Task: estimate the revPBE result for a (110)-oriented CsCl-type AgLi surface (slab thickness = 13.5 Å).
Answer: work function 3.37 eV

Q: What does HSEsol give for a (11-20) surface slab of AuPd (~8 Å thick)?
A: The calculated band gap is 0.00 eV.

Q: What does DFT (PBE) give for Ir2Ru [P-3m1]?
A: The density of states within about 0.2 eV of the Fermi level is 0.925 states/eV per atom and the mean Fermi velocity is 6.278 10⁵ m/s.

Q: What does r2SCAN meta-GGA give for Ga2AlB3N6 [Cm]?
A: The shortest distance between two atoms is 1.502 Å.

Task: estimate the DFT (PBEsol) result for a neutral Co vacancy in ScTiCo4 [F-43m] (24-atom cell, from the pure elements) (remark: doubtful: it includes the strain energy of another functional's geometry).
Answer: defect formation energy 2.22 eV

Q: What does DFT (PBE) give for L12 Ag3Au [Pm-3m]?
A: The bulk modulus is 103 GPa.

Q: What does SevenNet-0+D3(BJ) (machine-learned potential) give for ScYN2 [P4/mmm]?
A: The bulk modulus is 196 GPa.

Q: What does DFT (PBEsol) give for a phosphorus dopant on a tellurium site in Zn4TeSe3 [P-43m] (substituted fraction x = 1/4) (remark: doubtful: it includes the strain energy of another functional's geometry)?
A: The substitution energy is 1.02 eV.

Task: estimate the DFT-LDA result for a (11-20)-oriented WC-type tantalum carbide surface (slab thickness = 4.5 Å).
Answer: work function 4.33 eV
In the lab, TaC (Fm-3m) shows a work function of 3.8 eV.

Q: What does rev-vdW-DF2 give for a (11-20)-oriented AlBNP surface [P3m1] (slab thickness = 7.9 Å)?
A: The calculated band gap is 1.76 eV.

Task: estimate the DFT (PBE) result for Sr2ZrSnO6 [Fm-3m].
Answer: bulk modulus 144 GPa

Q: What does DFT (PBEsol) give for a gallium dopant on a germanium site in Ge3Si3N8 [P-6] (substituted fraction x = 1/6) (remark: doubtful)?
A: The net spin moment of the cell is 0.434 μB and the largest spin moment on one atom is 0.089 μB.

Task: estimate the HSEsol result for a (001)-oriented AlGaCu2O4 surface [Pnnm] (slab thickness = 5.8 Å).
Answer: electron affinity 3.23 eV

Q: What does vdW-DF-cx give for a bismuth dopant on an antimony site (5-fold site) in Cu2SrSb2 [P4/nmm] (12.5% Bi substitution) (remark: doubtful)?
A: The density of states within about 0.4 eV of the Fermi level is 0.249 states/eV per atom.

Q: What does HSEsol give for a (110)-oriented AlScN2 surface [P4/mmm] (slab thickness = 4.3 Å)?
A: The electron affinity is 2.10 eV.

Q: What does r2SCAN meta-GGA give for the neutral molybdenum vacancy in MoWN2 [Pmm2] (supercell of 32 atoms)?
A: The density of states within about 0.4 eV of the Fermi level is 0.446 states/eV per atom.

Task: estimate the DFT (PBEsol) result for a (010)-oriented VTaO5 surface [P21/m] (slab thickness = 9.3 Å).
Answer: surface energy 0.71 J/m2

Q: What does DFT (PBEsol) give for Au substituting for Pd in Cs2PdF6 [Fm-3m] (1 in 4)?
A: The lattice constant a is 8.978 Å, the mean distance from the doped site to its 6 nearest neighbours is 2.036 Å and the change in volume per atom is 0.845 %.

Task: estimate the DFT (PBEsol) result for neutral antimony on the selenium site (next to 1 Bi and 5 Sb) in a sheet of BiSb3Se2Te4 (supercell of 20 atoms) (remark: doubtful).
Answer: net spin moment of the cell 0.329 μB and largest spin moment on one atom 0.037 μB

Q: What does PBEsol+D3(BJ) give for In2CTe [R3m] (remark: doubtful)?
A: The density of states within about 0.2 eV of the Fermi level is 0.015 states/eV per atom.

Q: What does PBE+D3 give for the (11-20) surface of CdHgSSe [R3m] (4.3 Å film)?
A: The surface energy is 0.35 J/m2.

Q: What does r2SCAN+rVV10 give for a chlorine dopant on a tellurium site in TiWS2Te2 [P-6m2] (25% Cl substitution)?
A: The density of states within about 0.4 eV of the Fermi level is 0.327 states/eV per atom, the spin polarisation near the Fermi level is -15.08 %, the net spin moment of the cell is 1.856 μB and the largest spin moment on one atom is 0.797 μB.

Q: What does DFT (PBEsol) give for the (11-20) surface of wurtzite AlAs [P63mc] (10.0 Å film)?
A: The surface energy is 0.74 J/m2.

Task: estimate the MACE-MPA-0 (machine-learned potential) result for Y3As2P [Immm].
Answer: transverse speed of sound in a polycrystal 3.219 km/s and elastic Debye temperature 367.0 K

Task: estimate the PET-MAD-S 1.6 (machine-learned potential) result for the (11-20) surface of ZrC (zirconium carbide) [R3m] (slab thickness = 4.9 Å).
Answer: surface energy 2.52 J/m2
In experiments on ZrC (Fm-3m), the mean surface energy is 0.9 J/m².

Task: estimate the DFT (PBEsol) result for Sn2TeSe [P4/mmm].
Answer: volume 28.7 Å³/atom

Task: estimate the PET-MAD-S 1.6 (machine-learned potential) result for CuSnPF [P4/mmm].
Answer: bulk modulus 73 GPa

Task: estimate the r2SCAN+rVV10 result for a gold dopant on a copper site in tolbachite (copper(II) chloride) (25% Au substitution) (remark: doubtful: the moment doesn't fit the electron count, so bands are partly filled on this k-mesh).
Answer: net spin moment of the cell 2.8 μB and largest spin moment on one atom 0.527 μB

Task: estimate the DFT (PBEsol) result for neutral nickel on the silicon site (next to 1 Co and 3 Ni) in NiCo2Si6 [P-3m1] (supercell of 36 atoms).
Answer: mean outward shift of the defect site's first shell of neighbours 0.071 Å and largest shift of a host atom 0.074 Å

Task: estimate the DFT (PBE) result for hexagonal close-packed ruthenium.
Answer: density of states within about 0.2 eV of the Fermi level 0.841 states/eV per atom and mean Fermi velocity 6.303 10⁵ m/s

Task: estimate the DFT (PBE) result for Co (cobalt) [Fm-3m].
Answer: lattice constant a 3.520 Å, density 8.977 g/cm³, mean distance to the nearest neighbour 2.489 Å and mean distance from Co to its 12 nearest neighbours 2.489 Å
Experimentally, it has a = 3.544 Å (β, fcc, 298 K) and a density of 8.8 g/cm³ (fcc, 298 K).

Q: What does r2SCAN meta-GGA give for Ag2AlInTe4 [C2]?
A: The mean electron mass is 0.11 m_e.